Computed values

We ran r2SCAN+rVV10 on rhombohedral LuLaBa3S6 (R-3c) and found that its ab-plane hole mass is 2.4 m_0 and its effective mass of holes in the c direction is 3.4 m_0.
We ran r²SCAN on monoclinic SnNa4Si2Se6 (C2) and found that its m*_h (8° off [101]) is 0.61 m_0, its hole mass along the b-axis is 1.8 m_0 and its m*_h (15° off [10−1]) is 2.4 m_0.
When monoclinic Hg2K2Te2S (C2/m) is calculated with r2SCAN+rVV10, the hole mass along the b-axis is 0.30 m_0, the m_h at 22° to the (001) plane normal is 2.4 m_0 and the m*_h (3° off [10−1]) is 5.1 m_0.
When triclinic C13H17NO4 (P-1) is calculated with r2SCAN+rVV10, the m*_h (7° off [110]) is 2.9 m_0 and the m*_h (9° off [1−10]) is 12 m_0.
When orthorhombic WO2 is calculated with r2SCAN+U, the hole eff. mass (a direction) is 1.0 m_0, the hole mass along the b-axis is 1.2 m_0 and the effective mass of holes in the c direction is 7.2 m_0.
We ran r²SCAN on orthorhombic Na5PS4F2 (Amm2) and found that its hole mass along the b-axis is 0.82 m_0, its effective mass of holes in the c direction is 5.0 m_0 and its hole eff. mass (a direction) is 8.7 m_0.
We ran r²SCAN on triclinic Li2Fr2SiO4 (P-1) and found that its m_h at 15° to the (001) plane normal is 3.2 m_0, its m_h at 18° to [100] is 4.3 m_0 and its hole effective mass at 9° from the b axis is 19 m_0.
When monoclinic C18H20N6O10 (C2) is calculated with r2SCAN+rVV10, the m_h at 13° to [100] is 1.1 m_0, the hole mass along the b-axis is 5.5 m_0 and the m_h at 13° to the (001) plane normal is 12 m_0.
When BaV(BF4)F6 (Pnma) is calculated with r²SCAN, the hole mass along the b-axis is 26 m_0.
We ran r²SCAN on monoclinic Ca2Na4SiP4 (Cc) and found that its m_h at 13° to the (001) plane normal is 0.76 m_0, its m_h at 13° to [100] is 2.3 m_0 and its hole mass along the b-axis is 3.0 m_0.
We ran r²SCAN on RbKCaH4 (I4mm) and found that its ab-plane hole mass is 3.2 m_0 and its effective mass of holes in the c direction is 2.7 m_0.
We ran r²SCAN on monoclinic KOH (P21/c) and found that its effective mass of holes in the c direction is 1.4 m_0 and its hole mass along the b-axis is 2.7 m_0.
When monoclinic HAsTeO5 (P21/c) is calculated with r2SCAN+rVV10, the effective mass of holes at 9° to the bc-plane normal is 1.3 m_0, the hole mass along the b-axis is 3.1 m_0 and the hole eff. mass (9° from c) is 12 m_0.
When tetragonal Ga2Ba4NaB8O18Br3 (P42nm) is calculated with r²SCAN, the effective mass of holes in the c direction is 0.32 m_0.
When monoclinic TaBaLiS4 (P21/m) is calculated with r2SCAN+rVV10, the hole mass along the b-axis is 0.68 m_0, the effective mass of holes at 6° to the bc-plane normal is 1.8 m_0 and the hole eff. mass (6° from c) is 12 m_0.
We ran r²SCAN on rhombohedral ErNaS2 (R-3m) and found that its ab-plane hole mass is 0.69 m_0 and its effective mass of holes in the c direction is 3.4 m_0.
We ran r²SCAN on apatite-type Sr5P3O12F and found that its ab-plane hole mass is 22 m_0 and its effective mass of holes in the c direction is 6.6 m_0.
When monoclinic Ti2VO6H (P21/c) is calculated with r2SCAN+U, the hole mass along the b-axis is 9.7 m_0, the hole eff. mass (12° from c) is 10 m_0 and the effective mass of holes at 12° to the bc-plane normal is 26 m_0.
When tetragonal PtTl2I4 (P4/mmm) is calculated with r2SCAN+rVV10, the ab-plane hole mass is 0.71 m_0 and the effective mass of holes in the c direction is 0.35 m_0.
We ran r²SCAN on monoclinic PaLiK2O4 (P2/m) and found that its m_h at 13° to [100] is 1.9 m_0, its hole mass along the b-axis is 4.8 m_0 and its m_h at 13° to the (001) plane normal is 23 m_0.
When Ba2La2ZnW2O12 (R-3) is calculated with r²SCAN, the ab-plane hole mass is 3.7 m_0 and the effective mass of holes in the c direction is 34 m_0.
When trigonal Mg5O9H8 (P-3m1) is calculated with r2SCAN+rVV10, the ab-plane hole mass is 2.1 m_0.
When monoclinic KDy(C2O4)(SO4)·H2O (P21/c) is calculated with r2SCAN+rVV10, the hole eff. mass (a direction) is 6.8 m_0.
We ran r²SCAN on Rb3Am(PO4)2 (P-3m1) and found that its ab-plane hole mass is 20 m_0.